First-principles data

| compound | space group | system | functional | surface energy γ [J m⁻²] |
|---|---|---|---|---|
| Cu2ZnSnS4 | I-42m | (001) surface | r²SCAN | 0.4 |
| Y4MgCo | F-43m | (211) surface | r²SCAN | 1.1 |